Simulation summary

amorphous In-Ga-Zn-O (In:Ga:Zn = 2:1:3), Zn atom (bonded to 5 O at 1.96 to 2.19 Å), defect-free, quenched sample 5 by r2SCAN (remark: such values missed their lab check; a learned potential made the glass) -> ⁶⁷Zn quadrupole coupling constant (C_Q) 7.2 MHz, electric field gradient asymmetry parameter 0.85
amorphous indium zinc oxide with an atomic In:Zn ratio of 1:3, Zn atom (bonded to 5 O at 2.04 to 2.12 Å), defect-free, quenched sample 7 by r2SCAN (remark: such values missed their lab check; a learned potential made the glass) -> ⁶⁷Zn quadrupole coupling constant (C_Q) 11.5 MHz, electric field gradient asymmetry parameter 0.39